intermetallic NbRh2Au (space group P4/mmm, no. 123) by r2SCAN -> C_abs/V of a small sphere in water (400–700 nm) 6.4 μm²/μm³, C_abs/V of a small sphere in water (700–1350 nm) 2.2 μm²/μm³
sodium uranium telluride (Na4UTe5) (space group I4/m, no. 87) by r²SCAN+rVV10 -> EF-referenced center of mass of the occupied Te 5p partial DOS -1.38 eV
lanthanum ruthenium boride (LaRu2B2) (space group I4/mmm, no. 139) by r2SCAN -> Ru–B nearest-neighbor distance 2.11 angstrom, La–B nearest-neighbor distance 3.09 angstrom
Zr2PdPtCu2Al2 (space group P-4m2, no. 115) by r2SCAN -> 4d-projected electron count per Zr site in the occupied bands 3.2, EF-referenced center of mass of the occupied Zr 4d partial DOS -2.72 eV, 4d-projected electron count per Pd site in the occupied bands 9.2, EF-referenced center of mass of the occupied Pd 4d partial DOS -3.88 eV, 5d-projected electron count per Pt site in the occupied bands 8.9, EF-referenced center of mass of the occupied Pt 5d partial DOS -4.07 eV
V2Ir3Zn (space group P4/mmm) by r2SCAN -> V–Ir nearest-neighbor distance 2.57 angstrom, Ir–Zn nearest-neighbor distance 2.67 angstrom
lanthanum ruthenium phosphide (LaRu2P2) (space group I4/mmm, no. 139) by r2SCAN -> CIELAB lightness L* 72, a* (CIELAB colour) 0.00, CIE b* -3, CIELAB chroma C* 3
zirconium cobalt germanide (ZrCoGe) (space group P4/nmm, no. 129) by r2SCAN -> 4p-projected electron count per Ge site in the occupied bands 3.2, EF-referenced center of mass of the occupied Ge 4p partial DOS -3.26 eV
C12H8Cl2CoN4S2 (space group P-1, no. 2) by r²SCAN+rVV10 -> me* (4° from [1−10]) 7.8 m0, me* at 15° from c 37 m0
BiZnCl5 (space group C2/c) by r²SCAN+rVV10 -> 6s-projected electron count per Bi site in the occupied bands 2.0, centroid of the occupied Bi 6s PDOS (E_VBM = 0) -9.11 eV, 6p-projected electron count per Bi site in the occupied bands 1.8, 3d-projected electron count per Zn site in the occupied bands 10, centroid of the occupied Zn 3d PDOS (E_VBM = 0) -5.48 eV, 3p-projected electron count per Cl site in the occupied bands 5.5
BiO2 (space group Pnna) by r2SCAN -> 6s-projected electron count per Bi site in the occupied bands 1.4, centroid of the occupied Bi 6s PDOS (E_VBM = 0) -8.25 eV, 6p-projected electron count per Bi site in the occupied bands 1.2, centroid of the occupied Bi 6p PDOS (E_VBM = 0) -3.52 eV, 2p-projected electron count per O site in the occupied bands 5.0, centroid of the occupied O 2p PDOS (E_VBM = 0) -2.05 eV
intermetallic Pd7Cu4Ga (space group P-3m1, no. 164) by r2SCAN -> avg. Im ε_inter for λ from 800 to 2500 nm 38
LaNpO4(OH)2 (space group P-1, no. 2) by r2SCAN -> electric field gradient Vzz at H 3.97 ×10²¹ V/m², (Vxx − Vyy)/Vzz at the H site 0.04, unsigned quadrupole coupling constant (QCC) of H 0.274 MHz, frequency of the uppermost H NQR line 0.209 MHz
intermetallic HfRh2Pd (space group P4/mmm, no. 123) by r2SCAN -> Hf–Rh nearest-neighbor distance 2.77 angstrom, Rh–Pd nearest-neighbor distance 2.77 angstrom
InUF6 (space group Fm-3m) by HSE06 -> calculated energy gap 3.14 eV
zirconium antimonide (Zr5Sb3) (space group Pnma, no. 62) by r2SCAN -> E_f -0.78 eV per atom
barium calcium bismuth oxide (BaCa2Bi2O7) (space group I4/mmm, no. 139) by r2SCAN -> R at λ = 450 nm 13 %, R at λ = 550 nm 10 %, R at λ = 633 nm 7 %, R at λ = 650 nm 6 %